According to PBEsol ΔSCF on r2SCAN+rVV10 geometries, a Ru atom (bonded to 10 C) of intact adsorbed (benzene)(1,3-cyclohexadiene)ruthenium on Ru(0001), with a quarter layer of O in hcp hollows (2×2) (coverage 0.99 per nm²) (remark: its lab check passed, but had no case like this; less sure for a transition metal in a compound) has an EB(Ru 3d5/2) (EF = 0, calibrated to one experimental line) of 279.86 eV and a Ru 3d5/2 chemical shift referenced to the substrate's own Ru 3d5/2 line of -0.13 eV.